DFT results

## Ru (P63/mmc), cleavage through a sheet of Al on Ru sites in the (0001) plane, 5.26 Al per nm² or 1 per 3 primitive cells of the plane, neutral cell, cut between atomic planes 2.13 Å apart
r²SCAN results
remark: not checked against measurements
relaxed work of separation W$_{sep}$ (both surfaces combined): 4.85 J/m^2

## Rh (rhodium) (Fm$\bar{3}$m), decohesion at a (111) layer of lanthanum atoms substituting for rhodium, Γ_La = 4.0 nm⁻² (1 per 4 primitive 2D cells), cell charge q = 0, cleaved between atomic planes spaced by 2.19 Å
RPBE on rescaled r2SCAN geometries results
remark: not checked against measurements; may be of another magnetic state
relaxed work of separation W$_{sep}$ (both surfaces combined): 1.99 J/m^2

## VC (vanadium carbide) (Fm$\bar{3}$m), cleavage along the (110) plane, cleavage across an interplanar gap of 1.47 Å, exposing V and C atoms on each side
PBEsol on rescaled r2SCAN geometries results
remark: not checked against measurements; may be of another magnetic state; the slab has begun to turn into another phase
relaxed work of separation W$_{sep}$ in the 1×1 surface cell (both surfaces combined): 6.85 J/m^2
rigid W$_{sep}$ (both faces together, unrelaxed): 7.96 J/m^2

## Fe (iron) (Im$\bar{3}$m), decohesion at a (100) layer of silicon atoms substituting for iron, Γ_Si = 3.22 nm⁻² (1 per 4 primitive 2D cells), cell charge q = 0, cleaved between atomic planes spaced by 1.39 Å
RPBE on rescaled PBEsol geometries results
remark: not checked against measurements
relaxed work of separation W$_{sep}$ (both surfaces combined): 4.19 J/m^2

## Cu (Fm-3m), cleavage through a sheet of Hf on Cu sites in the (100) plane, 3.92 Hf per nm² or 1 per 4 primitive cells of the plane, neutral cell, cut between atomic planes 1.79 Å apart
RPBE on rescaled r2SCAN geometries results
remark: not checked against measurements
relaxed work of separation W$_{sep}$ (both surfaces combined): 2.63 J/m^2